DFT results

According to DFT-PBEsol, InAuAs<sub>2</sub> (P2/m) has a formation energy per atom of -0.06 eV per atom. At the DFT (r2SCAN) level, HfZr2NbN4 (Pmmm) (remark: doubtful: it includes the strain energy of another functional's geometry) shows a formation energy per atom of -1.79 eV per atom. According to DFT-PBEsol, YPt2Cu (I4/mmm) has a formation energy per atom of -0.74 eV per atom. According to DFT-PBEsol, BaAg<sub>2</sub>AuZn (I4mm) has a formation energy per atom of -0.29 eV per atom. According to DFT (LDA), ZnAlBiS (R3m) (remark: doubtful: it includes the strain energy of another functional's geometry) has a formation energy per atom of -0.29 eV per atom. According to hybrid DFT (HSE06), HfOsP (P-62m) (remark: doubtful: it includes the strain energy of another functional's geometry) has a formation energy per atom of -1.02 eV per atom. According to DFT (r2SCAN), SrCuZn (P4/nmm) has a formation energy per atom of -0.11 eV per atom. At the PET-OMat-S (machine-learned potential) level, Zr<sub>3</sub>IrCoNiAl<sub>3</sub> (P-6) shows a formation energy per atom of -0.73 eV per atom. At the DFT-PBEsol level, Hf5Ga2C3 (R-3m) shows a formation energy per atom of -0.87 eV per atom. According to hybrid DFT (HSE06), ordered SrHf<sub>0.5</sub>Zr<sub>0.5</sub>O<sub>3</sub> (Pm) has a formation energy per atom of -3.32 eV per atom. At the DFT (r2SCAN) level, elpasolite cesium silver indium chloride shows a formation energy per atom of -1.69 eV per atom. At the DFT-PBEsol level, Zn4S3Se (Pmm2) shows a formation energy per atom of -0.78 eV per atom. At the DFT (LDA) level, Hg<sub>3</sub>Mg<sub>2</sub>Zn<sub>2</sub>Se<sub>7</sub> (P1) (remark: doubtful: it includes the strain energy of another functional's geometry) shows a formation energy per atom of -0.60 eV per atom. At the PET-OMat-S (machine-learned potential) level, TaWMo<sub>2</sub>C<sub>4</sub> (P2/m) shows a formation energy per atom of -0.03 eV per atom. At the PET-OMAD-S (machine-learned potential) level, CdSnSTe (Pmm2) shows a formation energy per atom of -0.35 eV per atom. According to hybrid DFT (HSE06), Ca2STe (R3m) has a formation energy per atom of -1.76 eV per atom.